{"compound": "O diffusion along the [1-210] symmetric tilt boundary with a (10-12) boundary plane in hcp Ti", "method": "PBEsol", "remark": "the same calculation in r2SCAN missed its lab check; not relaxed in its magnetic state", "migration barrier of the interstitial O (along [1-210]) [eV]": 1.41, "migration barrier of the interstitial O (along [10-1-1]) [eV]": 1.75}
{"compound": "O diffusion along the Σ5(310)[001] symmetric tilt GB in bcc Ta", "method": "r2SCAN", "remark": "this method missed its lab check", "migration barrier of the interstitial O (along [001]) [eV]": 1.26, "migration barrier of the interstitial O (along [1-30]) [eV]": 1.26}